First-principles data

We ran r2SCAN meta-GGA on Ta₄ReAu₂ in I4/mmm, No. 139 and found that its formation energy is -0.21 eV/atom.
When MgGaAsSe in Pmn2₁, No. 31 is calculated with DFT (PBEsol), the formation energy is -0.69 eV/atom.
We ran r2SCAN meta-GGA on La₂₄OTe₄₅I in Cm, No. 8 and found that its formation energy is -1.66 eV/atom.
When CuCo₂O₃(OH) in P2₁/m, No. 11 is calculated with r2SCAN meta-GGA, the formation energy is -1.18 eV/atom.
When MgPd₄ in P2₁3, No. 198 is calculated with r2SCAN meta-GGA, the formation energy is -0.32 eV/atom.
When Li2Sm2Ge3 in Cmcm is calculated with r2SCAN meta-GGA, the formation energy is -0.79 eV/atom.
When Ba₂CaZrH₂O₄ in P4/mbm, No. 127 is calculated with r2SCAN meta-GGA, the formation energy is -2.59 eV/atom.
When NiIrSi4 in P4/mmm is calculated with r2SCAN meta-GGA, the formation energy is -0.17 eV/atom.